Simulation summary

* AlAgNiTi3 (I4/mmm): MACE-MPA-0 (machine-learned potential) Hill shear modulus 41.14 GPa, polycrystalline Young's modulus (Hill) 111.5 GPa, highest Gamma-point phonon wavenumber of the calculated cell 315.7 cm^-1, formation energy referenced to the P4/mmm phases of Ti3Ni2Al and Ti3Ag2Al 47.93 meV per atom, Poisson's ratio from the Hill-averaged bulk and shear moduli 0.355, longitudinal wave speed cL in a polycrystal 5.532 km/s
* Sn4NiCo (R-3m): HSE06 DOS within ~0.2 eV of EF 0.253 states/eV per atom
* Ag4Ti (I4/m), (100) face, 12.8 Å film: HSEsol calculated electronic band gap 0.00 eV
* NiZr2Ge2 (C2/m), (010) face, 7.9 Å film: LDA vacuum work function 4.34 eV
* CdZn3Hf2Mg2 (Fmmm): PBEsol atomic volume 17.9 Å³ per atom
* Rh5CoAl4 (P4/mmm): r2SCAN wavenumber of the lowest-lying optical phonon at the Brillouin zone centre (negative if imaginary) 78.93 cm^-1
* Pd2Sc2Ge (C2/c): SG4 DOS within ~0.2 eV of EF 0.517 states/eV per atom
* Ag2CuAl2 (Imm2), neutral Cu-on-Ag antisite (next to 6 Ag, 2 Al and 4 Cu), 35-atom cell, from the pure elements: r2SCAN ΔEf 0.17 eV
* CdO (I4/mcm), (100) face, 7.6 Å film: LDA conduction band minimum below the vacuum level 5.30 eV
* Tl2HgBr4 (C2/m), (100) surface, 11.8 Å film: HSE06 VBM depth below vacuum 6.38 eV
* VInF3 (C2/m): vdW-DF maximum local spin moment 2.273 μB
* InNb2Ti2 (C2/m), (010) face, 11.1 Å film: HSE12s DOS within ~0.2 eV of EF 0.960 states/eV per atom